Calculated properties

ZrTe₂ (space group No. 205) by rev-vdW-DF2 → relative energy E_rel (reference: R3̄m structure) 267.0 meV/atom
CdI2-type NiTe₂ by HSE (remark: doubtful: it includes the strain energy of another functional's geometry) → relative energy E_rel (reference: R3̄m structure) -22.48 meV/atom
MgIn2Se4 (space group P-42m) by rev-vdW-DF2 → relative energy E_rel (reference: R3̄m structure) 5.83 meV/atom
Na5InF8 (space group I-4) by r²SCAN → relative energy E_rel (reference: R3̄m structure) -0.09 meV/atom
PbMoF₆ (space group No. 149) by OFR2 (remark: doubtful: it includes the strain energy of another functional's geometry) → relative energy E_rel (reference: R3̄m structure) -3.50 meV/atom
hcp Hf (space group No. 194) by WC (remark: doubtful: it includes the strain energy of another functional's geometry) → relative energy E_rel (reference: R3̄m structure) -35.15 meV/atom
MgCdCl₂ (space group No. 194) by HISS (remark: doubtful: it includes the strain energy of another functional's geometry) → relative energy E_rel (reference: R3̄m structure) -0.04 meV/atom
SnSb₃ (space group No. 25) by LDA (remark: doubtful: it includes the strain energy of another functional's geometry) → relative energy E_rel (reference: R3̄m structure) 14.19 meV/atom
AgBiTe₂ (space group No. 166), initial space group P3̄m1 by vdW-DF-cx (remark: doubtful) → relative energy E_rel (reference: R3̄m structure) -6.79 meV/atom